B₆Ta₅ (space group Cmmm), r2SCAN structure, axes a < c < b by DFT-PBEsol → ballistic conductance per unit area across the (111) plane 0.581 ×10¹⁵ S/m²
clean (001) surface of silicon with 2×1 periodicity, reaction Ga (adatom) + Si (top layer) → Ga (top layer) + Si (adatom) (incorporation of an adatom), 2.36 nm² cell by r²SCAN+rVV10 (remark: not checked against measurements) → incorporation energy (negative if favorable) 0.05 eV
Ag_6 supported on Si(100)(2×1)-H, two H per dimer (one on each dimer atom), unreacted with the surface by DFT-PBEsol (remark: the same calculation in r2SCAN+rVV10 missed its lab check; rests on an intact structure that is metastable against reacting with the surface; the flat form isn't level) → energy of the heaped or upright form less the flat-lying form 0.11 eV
single water molecule incorporated molecularly or as two hydroxyl groups in amorphous indium gallium zinc oxide (In:Ga:Zn = 1:1:2), at a site beside a void where it rests at charge 0 as two hydroxyls, with O bonded to Ga at 1.85 Å, Zn at 2.07 Å, and O bonded to Zn at 2.03 Å, In at 2.19 Å, Zn at 2.44 Å, Fermi level at the conduction band minimum, against water vapour by DD-PBE0 (remark: a learned potential made the glass; not checked against measurements, and a related check on crystals missed; without dispersion; one site in one model) → E_form, charge state 0 -1.03 eV
CoSi (space group P2₁3), cobalt self-interstitial, in an open site, not as a dumbbell, lowest such form found by PBEsol + dilute-defect thermodynamics with r²SCAN vibrations (remark: not checked against measurements; the vibrations' electronic state is unsure) → log₁₀ of the thermal-equilibrium defect concentration per lattice site at 400 °C at exact stoichiometry -31.5, log10 of the equilibrium defect site fraction (per lattice site) at 400 °C, 0.2 at.% Co excess -28.0, log10 of the equilibrium defect site fraction (per lattice site) at 400 °C, 0.2 at.% Si excess -38.7
clean molybdenum (110) surface, ordered monolayer of the alcohol C12H26O (R-OH → RO* + ½ H2, R = dodecyl) by r²SCAN+rVV10 on rev-vdW-DF2 geometries (remark: not checked against measurements; a small difference, which magnifies errors) → differential reaction energy per molecule from 3.58 to 4.09 molecules/nm² (negative = favorable) -2.6 eV, differential reaction energy per molecule from 4.09 to 4.77 molecules/nm² (negative = favorable) -2.2 eV
CH₃CH₂CH₂* dissociation to CH₃CHCH₂* and H* on the Mo/N termination of β-Mo₂N(001) by rev-vdW-DF2 (remark: not checked against measurements) → reaction energy E_rxn, non-interacting separate adsorbates -0.45 eV
Ru(0001), with a quarter layer of O in hcp hollows (2×2), C atom (bonded to 3 H and N; C-N 1.46 Å; one of 4 alike) of intact adsorbed HfCp(NMe2)3, coverage 0.99 per nm² by r²SCAN on r²SCAN+rVV10 geometries → ground-state Bader charge of C 0.38 e, final-state Bader charge of C, including the core-hole charge -0.75 e, change in adsorbate Bader electron population from the ground state to the core-hole state (overestimates electron transfer) 0.50, highest minus lowest initial-state C 1s core-level shift (CLS) among like atoms 0.27 eV